According to PBEsol + Kubo-Greenwood, a random distribution of Si on the V sublattice of V3Si [Pm-3n] (6.2 defects per 100 lattice sites, i.e. 8% of the V sublattice, static lattice, directionally averaged) (remark: not checked against measurements) has a residual electrical resistivity of 116 μΩ-cm and a residual electrical resistivity normalized by defect concentration of 19 μΩ cm per % of sites.

At the HSE06 on r2SCAN+rVV10 geometries level, aluminum and tantalum co-doped HfO2, monoclinic P21/c polymorph, 6.25% and 6.25% of cation sites respectively (in-plane cell vectors of the polar phase's (001) plane scaled by -2% biaxial strain, own orientation of lowest energy, one special quasi-random Hf28Al2Ta2O64 cell) (remark: not checked against measurements) shows a theoretical energy gap (counting any defect levels) of 5.3 eV.

At the r2SCAN-D4//ωB97X-D3(BJ) level, the gas-phase reaction MoO2Br2 + cyclo[NHSiH2NHSiH2] → MoO2(NHSiH2NHSiH2Br)Br (second reactant: a molecular model of a silazane ring of two Si; surface modeled: silicon nitride) (remark: not checked against measurements; the new group bends back onto the metal, which a surface may not allow; a structure keeps a stray imaginary mode) shows an enthalpy change of the reaction at 298 K of -96.8 kJ/mol.

At the rev-vdW-DF2 level, the reaction CH2NCH2* → CH2NCH* + H* on Mo/N-terminated β-Mo2N(001) (remark: not checked against measurements; the program warned about an electronic state) shows a surface reaction energy ΔE, each adsorbate in its own cell of -0.16 eV.

According to r2SCAN + T-matrix and Boltzmann transport, an In-for-Ga substitution in wurtzite GaN (neutral defects, 1 × 10²⁰ cm⁻³, directionally averaged) (remark: this method missed its lab check) has a lattice thermal conductivity suppression (1 − κ_L/κ_L,0) at 300 K of 39 % and a defect contribution to the thermal resistivity at 300 K of 2.6 m K/kW.

According to PBEsol, Au diffusing interstitially in C [Fd-3m] (path: the lowest for long-range travel, charge -1) (remark: the same calculation in r2SCAN missed its lab check) has a ΔP_min, lowest principal value of the transition-state elastic dipole tensor less the orientational average of the ground-state one (P > 0 for expansion) of -35.7 eV, an intermediate principal value of the saddle-point elastic dipole tensor relative to the orientation-averaged ground state (positive = expansive) of -15.1 eV and a largest eigenvalue of ΔP_ij = P_ij(saddle) − ⟨P_ij(ground state)⟩ averaged over orientations (positive for lattice expansion) of 60.5 eV.

At the a mean-field microkinetic model on rev-vdW-DF2 (worse than guessing on published processes) level, Rh thermal ALD on Rh(111) with CpRh(cod) as precursor and H2O2 as co-reactant (doses: 10 Pa for 2 s then 100 Pa for 10 s, with 5 s purges, cod: 1,5-cyclooctadiene) (remark: this model missed its lab check; the model has no sink for the precursor's carbon, so any that stays limits growth; no sign that the precursor is stable; rests on which adsorbates are assumed to crowd each other; the precursor may go on decomposing, so the real window may end far lower; the film may be impure) shows a maximum deposition temperature within the ALD window, scanned from 50 to 400 °C of 400 °C.

According to r2SCAN, the Σ13(320)[001] symmetric tilt GB in fcc Cu (remark: this method missed its lab check) has an excess energy of the grain boundary per unit area of 0.842 J m⁻² and an excess volume per unit interface area of 0.23 Å.

At the transition-state theory on HSE06-D3(BJ)//r2SCAN+rVV10 level, the reaction [C2H5O]* + HfI4 → I* + [C2H5O]HfI3 at a full inhibitor layer of ethanol (bound by EtOH + OH* → C2H5O* + H2O; 5.9 per nm²), less one molecule per cell, on amorphous HfO2 with 6.7 OH per nm² (1.19 nm² cell, gas at 10 Pa) (remark: not checked against measurements; in the adsorbed product the ligand only bridges to the surface; one patch of a glass that a learned potential made; with estimated vibrations) shows an E_A (Arrhenius) for volatile product desorption at 250 °C of 1.29 eV and a log10[k_des(product) (s⁻¹)] at 250 °C of 7.7.

According to ωB97M-V//PBE0-D3(BJ), the gas-phase reaction Pt(PMe3)2 → Pt(PMe3) + PMe3 (remark: not checked against measurements) has a bond dissociation enthalpy at 298 K of 212.4 kJ/mol, a Gibbs free energy of reaction at 298 K and 1 bar of 163 kJ/mol, a Gibbs free energy of reaction at 500 K and 1 bar of 127 kJ/mol and a Gibbs free energy of reaction at 700 K and 1 bar of 92 kJ/mol.

According to ωB97M-V//r2SCAN+rVV10, the reaction Hf(OiPr)4 → Hf(OiPr)3* + OiPr* (Hf(OiPr)4 = tetraisopropoxohafnium) on amorphous Al2O3 with 7.2 OH per nm² (2.22 nm² cell) (remark: r2SCAN+rVV10 missed its lab check on barriers; a higher saddle may lie on the way; an unconfirmed saddle; includes a surface proton's move; one patch of a glass that a learned potential made; other bonds change too; the saddle may be that of another motion; the slab has a lower form) has an energy barrier with respect to the adsorbed state of 0.05 eV.

According to transition-state theory on optB88-vdW//r2SCAN+rVV10, MoCl5 adsorbed on a full inhibitor layer of (dimethylamino)trimethylsilane (bound by SiMe3(NMe2) + H* → SiC3H9* + C2H7N; 3.0 per nm²) on hydroxylated (-111) surface of monoclinic ZrO2, with 4.5 bridging OH groups per nm² (1.33 nm² periodic slab, gas held at 10 Pa) (remark: not checked against measurements; with estimated vibrations) has a log10(θ) at adsorption-desorption equilibrium for the intact molecule, 400 °C, reactions ignored of -9.4.